First-principles data

Task: estimate the PBE result for hexagonal Mn3Ni3BiP2 (P-6).
Answer: net magnetic moment μ 0.96 μB per atom

Task: estimate the PBE result for O3-type sodium thiochromite (R-3m) (-1% (0001) biaxial strain).
Answer: net magnetic moment μ 0.75 μB per atom

Task: estimate the r²SCAN result for rhombohedral cobalt(II) carbonate (CoCO3) (R-3c) (uniaxially strained by -1.5% along [0001]).
Answer: net magnetic moment μ 0.00 μB per atom

Q: What does PBE give for trigonal Ce2S2Te (P-3m1)?
A: The net magnetic moment μ is 0.40 μB per atom.

Q: What does PBE give for hexagonal Mo4Mn9As (P63/mmc)?
A: The net magnetic moment μ is 1.66 μB per atom.

Task: estimate the vdW-DF-C09 result for rhombohedral ferrous titanate (FeTiO3) (R3c).
Answer: net magnetic moment μ 0.00 μB per atom

Q: What does r²SCAN give for rhombohedral Ba6Mn5O15 (R3)?
A: The net magnetic moment μ is 0.19 μB per atom.

Q: What does r²SCAN give for tetragonal TiNbO4 (I-4m2)?
A: The net magnetic moment μ is 0.13 μB per atom.